Calculated properties

* ordered PtSe₁.₈Te₀.₂ (space group P3m1), neutral selenium vacancy (site 6 of 9), pure-element reservoirs, 60-atom supercell: MS-B86bl (remark: doubtful: it includes the strain energy of another functional's geometry) E_f 1.6 eV
* Zn₃Mg₄O₇ (space group R3̄m), gold substitutional on zinc (site 2 of 2), dopant: Au, 16.7%: PBEsol (remark: doubtful: the result may have an error that comes from the set-up or the analysis) average distance from the impurity site to the 6 nearest atoms 2.657 Å